a-InGaZnO (In:Ga:Zn = 1:1:4), O atom (neighbours Zn at 1.97 Å (which has 3 O), Zn at 1.99 Å (4 O), In at 2.12 Å (6 O), Zn at 2.15 Å (4 O); H at 2.24 Å; 2.04 Å from the defect) at an O vacancy holding one H (charge -1; as H on metal; the missing O was bonded to 4 Zn; nearest metals Zn at 1.5 Å, Zn at 1.7 Å, In at 2.1 Å, Zn at 2.7 Å and Zn at 3.3 Å) by LAK on r2SCAN geometries (remark: such values missed their lab check; a learned potential made the glass; it may ionize in a larger cell; metals trap two of the electrons, and in HSE06 such forms are almost never as stable as charge +1) → quadrupole coupling C_Q of ¹⁷O 2.03 MHz, field-gradient asymmetry η 0.46
a-InGaZnO (In:Ga:Zn = 2:2:1), O atom (neighbours In at 2.12 Å (which has 5 O), In at 2.15 Å (5 O), In at 2.27 Å (6 O), In at 2.40 Å (5 O); 2.55 Å from the defect) at interstitial H (charge -1; as H on metal; nearest metals In at 1.9 Å, In at 2.0 Å, In at 2.8 Å, In at 3.1 Å and In at 3.4 Å) by HSE06 on r2SCAN geometries (remark: such values missed their lab check; a learned potential made the glass; usually not the lowest form at this charge) → quadrupole coupling C_Q of ¹⁷O 2.50 MHz, field-gradient asymmetry η 0.73
amorphous InGaZnO4, O atom (bonded to 3 In and 1 Ga; 3.76 Å from the defect) at an O vacancy (charge 0; the missing O was bonded to 3 In and 1 Ga; nearest metals Ga at 1.8 Å, In at 2.0 Å, In at 2.3 Å, In at 2.6 Å and Ga at 3.6 Å) by r²SCAN (remark: such values missed their lab check; a learned potential made the glass; it may ionize in a larger cell) → quadrupole coupling C_Q of ¹⁷O -2.20 MHz, field-gradient asymmetry η 0.78
amorphous In-Ga oxide (In:Ga = 3:1), O atom (bonded to 4 In; 3.79 Å from the defect) at an O vacancy holding one H (charge +1; as H on metal; the missing O was bonded to 3 In and 1 Ga; nearest metals In at 2.1 Å, In at 2.4 Å, In at 2.5 Å, Ga at 3.2 Å and Ga at 3.4 Å) by r²SCAN (remark: such values missed their lab check; a learned potential made the glass; includes a lasting rearrangement of the glass) → quadrupole coupling C_Q of ¹⁷O -2.65 MHz, field-gradient asymmetry η 0.78
a-In-Ga-O (cation ratio In:Ga = 1:2), O atom (bonded to 3 Ga at 1.83 to 1.95 Å), non-defective cell, melt-quench realization 1 by r2SCAN with semicore states (remark: such values missed their lab check; a learned potential made the glass) → quadrupole coupling C_Q of ¹⁷O 4.35 MHz
amorphous In-Ga-Zn oxide (In:Ga:Zn = 1:1:2), O atom (bonded to 1 In, 1 Ga and 1 Zn; 2.63 Å from the defect) at interstitial H (charge -1; as a hydroxyl; nearest metals Ga at 2.4 Å, In at 2.6 Å, Zn at 2.9 Å, Ga at 3.1 Å and Ga at 3.3 Å) by r²SCAN (remark: such values missed their lab check; a learned potential made the glass; metals trap two of the electrons, and in HSE06 such forms are almost never as stable as charge +1; includes a lasting rearrangement of the glass) → quadrupole coupling C_Q of ¹⁷O 5.97 MHz, field-gradient asymmetry η 0.22
a-In-Zn-O (cation ratio In:Zn = 1:2), O atom (bonded to 1 In and 3 Zn; 3.37 Å from the defect) at an O vacancy (charge 0; the missing O was bonded to 2 In and 2 Zn; nearest metals In at 2.0 Å, Zn at 2.0 Å, Zn at 2.1 Å, In at 2.4 Å and Zn at 3.4 Å) by r²SCAN (remark: such values missed their lab check; a learned potential made the glass; it may ionize in a larger cell) → quadrupole coupling C_Q of ¹⁷O 1.40 MHz, field-gradient asymmetry η 0.77
amorphous In-Ga-Zn oxide (In:Ga:Zn = 4:1:1), O atom (bonded to 3 In; 2.66 Å from the defect) at an O vacancy holding two H (charge 0; as two H on metals; the missing O was bonded to 4 In; nearest metals In at 2.2 Å, In at 2.2 Å, In at 2.2 Å, In at 2.3 Å and In at 3.7 Å) by LAK on r2SCAN geometries (remark: such values missed their lab check; a learned potential made the glass; includes a lasting rearrangement of the glass) → quadrupole coupling C_Q of ¹⁷O 4.35 MHz
amorphous In-Ga-Zn oxide (In:Ga:Zn = 5:1:6), O atom (bonded to 3 In and 1 Zn; to 2 In and 2 Zn without the defect; 2.70 Å from the defect) at interstitial H (charge -1; as a hydroxyl; nearest metals Zn at 2.3 Å, Zn at 2.4 Å, In at 2.7 Å, In at 2.7 Å and In at 3.1 Å) by r²SCAN (remark: such values missed their lab check; a learned potential made the glass; metals trap two of the electrons, and in HSE06 such forms are almost never as stable as charge +1; includes a lasting rearrangement of the glass) → quadrupole coupling C_Q of ¹⁷O 2.06 MHz, field-gradient asymmetry η 0.81
a-In-Zn-O (cation ratio In:Zn = 1:5), O atom (bonded to 3 Zn; 2.86 Å from the defect) at an O vacancy holding one H (charge +1; as H on metal; the missing O was bonded to 4 Zn; nearest metals Zn at 2.0 Å, Zn at 2.1 Å, Zn at 2.2 Å, Zn at 2.6 Å and Zn at 3.6 Å) by HSE06 on r2SCAN geometries (remark: such values missed their lab check; a learned potential made the glass; includes a lasting rearrangement of the glass) → quadrupole coupling C_Q of ¹⁷O 2.98 MHz
a-InGaZnO (In:Ga:Zn = 1:3:2), O atom (bonded to 1 In and 2 Ga; 3.49 Å from the defect) at an O vacancy (charge +2; the missing O was bonded to 1 In and 2 Ga; nearest metals Ga at 2.2 Å, In at 2.6 Å, Ga at 3.0 Å, Zn at 3.4 Å and In at 3.5 Å) by HSE06 on r2SCAN geometries (remark: such values missed their lab check; a learned potential made the glass; includes a lasting rearrangement of the glass) → quadrupole coupling C_Q of ¹⁷O 5.82 MHz
a-InGaZnO (In:Ga:Zn = 10:1:1), O atom (bonded to 3 In and 1 Zn at 2.06 to 2.22 Å), non-defective cell, melt-quench realization 4 by r²SCAN (remark: such values missed their lab check; a learned potential made the glass) → quadrupole coupling C_Q of ¹⁷O -2.27 MHz, field-gradient asymmetry η 0.59